First-principles data

Co1 Cu1 [R$\bar{3}$m], ε_[11$\bar{2}$0] = +0.75%, uniaxial; MACE-MPA-0 (machine-learned potential); elastic strain energy 0.440 meV/atom; stress along the uniaxial loading direction (positive for tension) 1.615 GPa
wurtzite SiGe, (0001)-plane biaxial strain: +3%, cell clamped out of plane; PBEsol; elastic strain energy 22.92 meV/atom; average in-plane stress (tensile positive) 5.414 GPa
fcc nickel, -2.25% strain along [110], no Poisson relaxation; EAM (force field); elastic strain energy 6.035 meV/atom; stress along the uniaxial loading direction (positive for tension) -8.224 GPa
Ga3 In1 Sb4 [P$\bar{4}$3m], -2.25% isotropic strain within the (111) plane; optB88-vdW (remark: doubtful: it includes the strain energy of another functional's geometry); elastic strain energy 9.429 meV/atom
Mo2 Se3 Te1 [P3m1], ε_[11$\bar{2}$0] = +1.2%, uniaxial; PBE+D3(BJ); elastic strain energy 1.381 meV/atom; stress along the uniaxial loading direction (positive for tension) 1.845 GPa
Ge1 Si2 Sn1 [P31m], -2% isotropic strain within the (0001) plane; SevenNet-0 (machine-learned potential); elastic strain energy 6.583 meV/atom; average in-plane stress (tensile positive) -2.202 GPa
Mg1 O2 Zn1 [P3m1], +1% isotropic strain within the (0001) plane; PBEsol; elastic strain energy 1.171 meV/atom; average in-plane stress (tensile positive) 1.541 GPa
Se3 Te1 Zr2 [Cm], +0.5% isotropic strain within the (100) plane; r²SCAN+D3(BJ); elastic strain energy 0.447 meV/atom; average in-plane stress (tensile positive) 0.597 GPa
Al1 C4 Si1 Ti6 [P$\bar{6}$m2], +2% isotropic strain within the (0001) plane; PBEsol; elastic strain energy 11.87 meV/atom; average in-plane stress (tensile positive) 7.763 GPa
S1 Se3 Sn1 V1, atomically thin sheet, +0.8% in-plane biaxial strain; MACE-MPA-0 (machine-learned potential); elastic strain energy 0.911 meV/atom; mean normal membrane stress (tension positive) 0.448 N/m
Ag2 H2 O1 Se1 [Pm], shear strain of +3% between the [010] and [100] directions; PBEsol; elastic strain energy 0.149 meV/atom; shear component of the stress tensor 0.119 GPa
carbon [Fd$\bar{3}$m], -3% strain along [001], no Poisson relaxation; LDA; elastic strain energy 17.96 meV/atom; stress along the uniaxial loading direction (positive for tension) -34.51 GPa